Simulation summary

compound, symmetry, method, atomic volume [Å³ per atom]
Ca2 Cu1 S3, Immm, PBEsol, 20.2
Hf2 N4 Ru1 Zr1, P-6m2, HSE06, 11.3